First-principles data

Calculations on anatase-type TiO<sub>2</sub> with Sn occupying 5 of the Ti sites in 8 formula units (one quasi-random cell, stress-free, space group P2, the ideal anatase cell's axes a ≤ b) with GGA-PBEsol (remark: the same calculation in PBEsol on the r2SCAN+rVV10 structure missed its lab check) yield an ε<sub>∞</sub>,aa of 4.81, an optical dielectric constant along the b axis of 4.81 and an optical-frequency dielectric constant for E ∥ c of 4.85. With PBEsol on r2SCAN+rVV10 geometries, we obtain for rock-salt MgO with 2 Be for Mg in 16 formula units (one quasi-random cell, (111) film at 0% biaxial strain, space group Cm, pseudocubic axes a ≤ b ≤ c) (remark: this method missed its lab check) an ε<sub>∞</sub>,aa of 3.18, an optical dielectric constant along the b axis of 3.18 and an optical-frequency dielectric constant for E ∥ c of 3.20.